Simulation summary

| Compound | Symmetry | Case | Functional | Remark | Result |
|---|---|---|---|---|---|
| Cu₂Co₄NbTi₃ | No. 38 | - | PET-OMat-S (machine-learned potential) | - | Debye characteristic temperature from elastic data 372.9 K |
| Mo₂YLaN₆ | No. 6 | - | PET-OMAD-S (machine-learned potential) | - | Hill shear modulus 44.88 GPa; modulus of elasticity (Hill average) 117.8 GPa; highest Gamma-point phonon wavenumber of the calculated cell 909.1 cm-1; mixing energy relative to YMoN₃ and LaMoN₃ in the P21/m structure 6.748 meV per atom; Poisson's ratio (Hill) 0.312; longitudinal sound speed in the polycrystalline material 5.583 km s⁻¹ |
| TlIr₂U₂ | No. 127 | - | PBEsol+SOC | - | theoretical VBM–CBM gap 0.0 eV |
| AuV₄SiB₂ | No. 38 | - | r2SCAN+D3(BJ) | - | density of electronic states g(E) within roughly 0.4 eV on either side of the Fermi level 0.561 states/eV per atom |
| Cs2TiClBr5 | I4mm | - | PET-OMat-S+D3(BJ) (machine-learned potential) | - | cell volume per atom 34 Å^3/atom |
| Al₂Rh₃Mo | No. 123 | - | MACE-MPA-0 (machine-learned potential) | - | cell volume per atom 14 Å^3/atom |
| Ga₂Ni₅Si | No. 139 | neutral Si antisite on the Ni site (Si(Ni)) (next to 8 Ni and 4 Si), 32-atom simulation cell, with respect to the elemental phases | AM05 | doubtful: it includes the strain energy of another functional's geometry | defect formation enthalpy ΔH_f -0.5 eV |
| Sn₂Pb₃S₂Se₃ | No. 160 | substitutional Te impurity at the S site (Te(S)) (next to 6 Pb), 1/8 substitution | PET-OMat-S (machine-learned potential) | - | substitutional energy 0.5 eV |
| AuPd₂Ca₄ | No. 166 | - | PBEsol | - | formation energy from the elements -0.6 eV atom⁻¹ |
| PdNiAuIn2 | P3m1 | (11-20) surface, 6.5 Å film | MACE-MPA-0 (machine-learned potential) | - | surface formation energy 0.8 J/m2 |
| Al₃CoRu₂ | No. 164 | - | PBEsol | - | density of electronic states g(E) within roughly 0.4 eV on either side of the Fermi level 0.732 states/eV per atom |
| K3H2GeNO3 | P-1 | neutral H vacancy (site 2 of 2), 40-atom cell | LDA | doubtful | theoretical widest gap in the density of states around E_F 2.425 eV |
| Sc3HfCo4 | Pmmm | neutral Sc-on-Hf antisite, 32-atom cell | r²SCAN | - | mean outward relaxation of the nearest neighbours around the defect 0.032 Å; displacement d_max of the most displaced host atom 0.033 Å |
| PtLaMg₂ | No. 63 | substitutional Li impurity at the Mg site (Li(Mg)), 1/12 substitution | HSE06 | - | substitutional energy 0.4 eV |
| Hf4CN3 | C2/m | - | r²SCAN | - | density of electronic states g(E) within roughly 0.4 eV on either side of the Fermi level 0.255 states/eV per atom |
| ordered chalcopyrite zinc tin diphosphide | - | substitutional Co impurity at the Zn site (Co(Zn)), 25% Co substitution | PBEsol+SOC | doubtful: the moment doesn't fit the electron count, so bands are partly filled on this k-mesh | net spin magnetic moment per cell 2.426 μ_B; largest atomic spin magnetic moment 1.666 μ_B; max. abs. orbital moment on a single atom 0.127 μ_B |
| InSb₃Te₆ | No. 6 | - | PET-MAD-S 1.6 (machine-learned potential) | doubtful: it includes the strain energy of another functional's geometry | formation energy from the elements -0.2 eV atom⁻¹ |
| Ni3Si | I4/mmm | neutral Si vacancy, 32-atom cell, Ni-rich | HSE06 | doubtful: it includes the strain energy of another functional's geometry | defect formation enthalpy ΔH_f 2.0 eV |
| CoLa₂MgC | No. 123 | substitutional Fe impurity at the Co site (Fe(Co)), 1/6 substitution | PBEsol | - | substitutional energy 0.1 eV |
| YCu3Ga2 | P63/mmc | neutral Cu vacancy (7-fold site), 36-atom cell, from the pure elements | r²SCAN | - | defect formation enthalpy ΔH_f 0.7 eV |
| Al₃InP₃Sb | No. 160 | - | PBEsol | - | isotropic aggregate V_S 3.190 km s⁻¹; Debye characteristic temperature from elastic data 368.6 K |
| (100)-oriented Ga₂Ru₂Sc surface | No. 127 | 10.6 Å thick | r²SCAN | - | surface formation energy 2.2 J/m2 |
| (100)-oriented Ag₂LaSi₂ surface | No. 139 | 4.3 Å thick | r2SCAN+D3(BJ)+SOC | - | density of electronic states g(E) within roughly 0.2 eV on either side of the Fermi level 0.395 states/eV per atom |
| Zn₂CdMgTe₄ | No. 82 | substitutional Ag impurity at the Zn site (Ag(Zn)) (site 1 of 2), 1/8 substitution | r²SCAN | - | lattice constant a 6.307 Å; c-axis length 12.71 Å; average nearest-neighbor distance at the 4-coordinate dopant site 2.767 Å; per-atom volume change ΔV/V_0 0.588 % |